DFT results

r2SCAN gives ZrSn2S6 in P2_1/m a high-frequency dielectric constant ε_∞ of 6.64, a wavenumber of the softest optical phonon of 25 cm^-1, an ω_max(Γ) with LO–TO splitting of 354 cm^-1, a highest principal index of refraction of 2.81 and a maximum principal-axis Born charge Z* for Zr of 6.95 e.
phonons alone in PBEsol, at 300 K predicts that Y2SiI in R-3m has an electron MFP at room temperature of 7.3 nm.